Calculated properties

Task: estimate the DFT-PBEsol result for ε-Cu3Sn (space group #59) ((010) in-plane biaxial strain of -3.6%, no out-of-plane cell relaxation) (remark: without LO-TO splitting).
Answer: ω_max(Γ) 272 cm-1

Task: estimate the DFT-PBEsol result for ZrAuZn (space group P63/mmc) (remark: without LO-TO splitting).
Answer: ω_max(Γ) 244 cm-1

Q: What does PET-MAD-S 1.6 (machine-learned potential) give for KBiIn2I5Cl (space group P1) (remark: without LO-TO splitting)?
A: The ω_max(Γ) is 183 cm-1.

Task: estimate the DFT-r2SCAN result for RuNi4 (space group #166) (remark: without LO-TO splitting).
Answer: ω_max(Γ) 285 cm-1